DFT results

When SV⁰ in 3C-SiC is calculated with VASP (PBE, k-mesh), the Stark-effect dipole Δp_z is -0.382 D.